Computed values

Within r²SCAN on HSE06 geometries, a N–N defect pair (NO–NO) in hexagonal La2O3 (charge +2, spin 1, on the O site with 6 La at a mean 2.73 Å and the O site with 4 La at a mean 2.39 Å, about Cs symmetry, nucleus: N with 1 N at 1.26 Å and 3 La at 2.46 to 2.61 Å, part of the defect, 1.26 Å from the atom with the most spin) (remark: in a test radical the isotropic part was over 25% off the all-electron value) is found to have a ¹⁴N isotropic hyperfine coupling constant of 17.2 MHz and a ¹⁴N anisotropic hyperfine constant b (A∥ = a + 2b) of -10.4 MHz.
A B–C defect pair (BAl–CN) in w-AlN (charge +2, spin 1/2, about Cs symmetry, nucleus: N with 1 B at 1.51 Å and 3 Al at 1.92 to 2.00 Å, 2.57 Å from the atom with the most spin, mean of 2 alike) was studied in PBEsol on HSE06 geometries, where its ¹⁴N isotropic hyperfine coupling constant equals 4.83 MHz, its ¹⁴N anisotropic hyperfine constant b (A∥ = a + 2b) equals 1.52 MHz and its Voronoi spin population of the atom equals 0.027 electrons.
Mn on Ga's site next to S on N's site in wurtzite GaN (space group P63mc) (charge +1, spin 2, about Cs symmetry, nucleus: N with 4 Ga at 1.96 to 1.98 Å, 2.75 Å from the atom with the most spin) was studied in hybrid DFT (HSE06), where its ¹⁴N isotropic hyperfine coupling constant equals 3.16 MHz, its ¹⁴N anisotropic hyperfine constant b (A∥ = a + 2b) equals 0.51 MHz, its ¹⁴N nuclear quadrupole coupling constant equals 0.23 MHz, its ηQ equals 0.85, its Voronoi spin population of the atom equals 0.024 electrons and its site-projected net spin of s character (PAW sphere) equals 0.004 electrons.
Within DD-PBE0 on HSE06 geometries, C on N's site next to Si on N's site in β-Si3N4 (space group P63/m) (charge -1, spin 1/2, on the N site with 3 Si at a mean 1.73 Å and the N site with 3 Si at a mean 1.73 Å, about C1 symmetry, nucleus: N with 3 Si at 1.71 to 1.75 Å, 1.75 Å from the atom with the most spin) (remark: this charge is never the stable one) is found to have a ¹⁴N isotropic hyperfine coupling constant of 44.6 MHz, a ¹⁴N anisotropic hyperfine constant b (A∥ = a + 2b) of 2.04 MHz, a ¹⁴N nuclear quadrupole coupling constant of -2.04 MHz and a Voronoi spin population of the atom of 0.055 electrons.
An O–vacancy defect pair (ON–VB) in B1 N1 (space group F-43m) (charge 0, spin 1, about C3v symmetry, nucleus: N with 4 B at 1.56 to 1.58 Å, 2.46 Å from the atom with the most spin, mean of 6 alike) was studied in DD-PBE0 on HSE06 geometries, where its ¹⁴N isotropic hyperfine coupling constant equals 3.04 MHz, its ¹⁴N anisotropic hyperfine constant b (A∥ = a + 2b) equals 1.14 MHz, its ¹⁴N nuclear quadrupole coupling constant equals 0.18 MHz and its Voronoi spin population of the atom equals 0.035 electrons.
Within r²SCAN on HSE06 geometries, Ca on Al's site next to N on O's site in alpha-Al2O3 (space group R-3c) (charge -1, spin 1/2, about C1 symmetry, nucleus: N with 3 Al at 1.86 to 1.96 Å and 1 Ca at 2.31 Å, part of the defect and with the most spin) (remark: in a test radical the isotropic part was over 25% off the all-electron value) is found to have a ¹⁴N isotropic hyperfine coupling constant of 45.9 MHz and a ¹⁴N anisotropic hyperfine constant b (A∥ = a + 2b) of 39.5 MHz.
Within DD-PBE0 on HSE06 geometries, an In–N defect pair (InZn–NO) in wurtzite ZnO (space group P6_3mc) (charge +1, spin 1/2, about C1 symmetry, nucleus: N with 3 Zn at 1.98 to 2.12 Å and 1 In at 2.07 Å, part of the defect and with the most spin) is found to have a ¹⁴N isotropic hyperfine coupling constant of 18.0 MHz, a ¹⁴N anisotropic hyperfine constant b (A∥ = a + 2b) of 31.9 MHz, a ¹⁴N nuclear quadrupole coupling constant of 5.21 MHz and a Voronoi spin population of the atom of 0.694 electrons.
A C–N defect pair (CSi–NC) in 3C-SiC (3C polytype, charge 0, spin 1/2, about C3v symmetry, nucleus: N with 3 Si at 1.77 Å, part of the defect, 2.72 Å from the atom with the most spin) was studied in PBEsol on HSE06 geometries, where its ¹⁴N isotropic hyperfine coupling constant equals 14.4 MHz, its ¹⁴N anisotropic hyperfine constant b (A∥ = a + 2b) equals 0.28 MHz, its ¹⁴N nuclear quadrupole coupling constant equals -2.19 MHz and its Voronoi spin population of the atom equals 0.011 electrons.